Calculated properties

Within GGA-PBEsol, Ti5CoSi2 (P-4m2) (remark: without LO-TO splitting) is found to have a maximum zone-center phonon frequency (no LO-TO splitting) of 339 cm-1. Within SevenNet-0 (machine-learned potential), La2ScAlO6 (P-6m2) (remark: without LO-TO splitting) is found to have a maximum zone-center phonon frequency (no LO-TO splitting) of 681 cm-1. Ga$_{2}$Si$_{2}$Se$_{7}$ (C2/m) was studied in SevenNet-0 (machine-learned potential) (remark: without LO-TO splitting), where its maximum zone-center phonon frequency (no LO-TO splitting) equals 374 cm-1. Within EAM (force field), Mo$_{7}$Ni (P2/m) (remark: without LO-TO splitting) is found to have a maximum zone-center phonon frequency (no LO-TO splitting) of 296 cm-1.